First-principles data

3C-SiC [F-43m], Fe on Si's site, 3C polytype, charge +1, spin 1/2, about D2d symmetry, nucleus: C with 1 Fe at 1.89 Å and 3 Si at 1.91 to 1.92 Å, 1.89 Å from the atom with the most spin, mean of 4 alike by PBEsol on HSE06 geometries (remark: the ground state is unsure; may be spin-contaminated; not a gapped ground state in this method) → isotropic ¹³C hyperfine coupling constant -12.0 MHz, ¹³C anisotropic hyperfine parameter b (A∥ = a + 2b) -2.28 MHz, spin density integrated over the atom's Voronoi cell -0.012 electrons
diamond (C), (v_C + Sn_C) complex, charge +1, spin 1/2, about C2h symmetry, nucleus: C with 4 C at 1.51 to 1.56 Å, 1.51 Å from the atom with the most spin, mean of 4 alike by DD-PBE0 on HSE06 geometries → isotropic ¹³C hyperfine coupling constant -8.12 MHz, ¹³C anisotropic hyperfine parameter b (A∥ = a + 2b) 1.52 MHz, spin density integrated over the atom's Voronoi cell 0.004 electrons